Computed values

With PET-OMAD-S (machine-learned potential), we obtain for AlGa4Sb2As3 (Cm) a longitudinal speed of sound in a polycrystal of 4.450 km/s, a transverse speed of sound in a polycrystal of 2.558 km/s and an elastic Debye temperature of 289.5 K. Calculations on orthorhombic Ni₄Pt₂Mn₂Fe (Immm, No. 71) with r2SCAN (remark: not the ground state; doubtful) yield an elastic Debye temperature of 361.0 K. With PBEsol, we obtain for trigonal YLi₃As₂ (P3̄m1, No. 164) a bulk modulus of 58 GPa. Calculations on orthorhombic TiSi₄C₅ (Imm2, No. 44) with PET-OMat-S (machine-learned potential) yield a lowest optical phonon at the zone centre (negative if imaginary) of 170.3 cm⁻¹, a mean lattice thermal conductivity at 300 K of 103.4 W/(m K) and a mean lattice thermal conductivity at 300 K with a single isotope of each element of 113.4 W/(m K). With r2SCAN, we obtain for orthorhombic ZnNiLa₂ (Amm2, No. 38) (+1.5% biaxial strain in the (001) plane) a density of states within about 0.2 eV of the Fermi level of 0.901 states/eV per atom, a mean Fermi velocity of 2.469 10⁵ m/s, an energy relative to the unstrained cell of 2.068 meV/atom and a mean in-plane stress, positive in tension of 0.847 GPa. With HSE06, we obtain for cubic InAuHf (F4̄3m, No. 216) (+2% biaxial strain in the (001) plane) a calculated band gap of 0.5 eV. With LDA, we obtain for cubic Cu₂TaMg (Fm3̄m, No. 225) a bulk modulus of 159 GPa. With PBEsol, we obtain for orthorhombic GaInSc₂N₄ (Cmmm, No. 65) (+3.6% biaxial strain in the (100) plane) a volume of 12 Å³/atom. With SOGGA11, we obtain for trigonal InPd₉Sb₂ (P3̄m1, No. 164) a density of states within about 0.4 eV of the Fermi level of 0.412 states/eV per atom. Calculations on rhombohedral ordered Mg₀.₇₅Zn₀.₂₅O (R3̄m, No. 166) (+1.6% uniaxial strain along [1-100]) with PBEsol yield a lowest optical phonon at the zone centre (negative if imaginary) of 116.8 cm⁻¹, a mean lattice thermal conductivity at 300 K of 10.17 W/(m K), a lattice thermal conductivity across the c axis at 300 K of 12.65 W/(m K), a lattice thermal conductivity along the c axis at 300 K of 5.205 W/(m K) and a mean lattice thermal conductivity at 300 K with a single isotope of each element of 10.55 W/(m K). Calculations on tetragonal YMg₅ (P4/mmm, No. 123) with r2SCAN yield a formation energy of 0.0 eV/atom. Calculations on tetragonal Pd₂LuSi₂ (I4/mmm, No. 139) with WC (remark: doubtful: it includes the strain energy of another functional's geometry) yield a formation energy of -0.9 eV/atom. Calculations on monoclinic Y₂Ge₂O₇ (C2/m, No. 12) (+1% biaxial strain in the (001) plane) with PBEsol yield a calculated smallest direct gap of 3.963 eV. With HSE06, we obtain for hexagonal ZnInNb₄C₂ (P6̄m2, No. 187) a density of states within about 0.2 eV of the Fermi level of 0.320 states/eV per atom. Calculations on monoclinic ordered Cd₀.₂₅Hg₀.₇₅O (Pm, No. 6) (+2% biaxial strain in the (010) plane, other dimensions held) with LDA yield a calculated band gap of 0.3 eV. Calculations on orthorhombic Mg₃HgSeTe₃ (Amm2, No. 38) with r²SCAN+D4+SOC yield a hole mass (harmonic mean over directions) of 0.255 m_e. With LDA, we obtain for hexagonal Al₃NiPtPdZr₃ (P6̄, No. 174) (remark: doubtful: it includes the strain energy of another functional's geometry) a formation energy of -0.8 eV/atom. With HSE06+D3(BJ), we obtain for orthorhombic MoTiV₂S₈ (Pmm2, No. 25) a calculated band gap of 0.0 eV. Calculations on BeMg2Zn2Te5 (R3m) (+1.2% uniaxial strain along [1-100]) with r2SCAN yield an energy relative to the unstrained cell of 0.730 meV/atom and a uniaxial stress, positive in tension of 0.663 GPa. With HSE06+D3, we obtain for cubic NO₂ (Im3̄, No. 204) a lowest optical phonon at the zone centre (negative if imaginary) of 50.63 cm⁻¹. With HSEsol, we obtain for monoclinic SnHgCu₂STe₃ (Cm, No. 8) (at 3 GPa) (remark: doubtful) a calculated band gap of 0.6 eV. Calculations on tetragonal InPt₂Mg (I4/mmm, No. 139) (+1.5% biaxial strain in the (001) plane) with HSE06 (remark: without LO-TO splitting) yield a highest zone-center phonon of 277 cm-1. Calculations on tetragonal Zn₂Ti₃Ge (P4/mmm, No. 123) with r2SCAN yield a volume of 15 Å³/atom. With r²SCAN+D4, we obtain for Rb4HClBr2 (P2/m) (-1% uniaxial strain along [001]) a calculated smallest direct gap of 4.240 eV.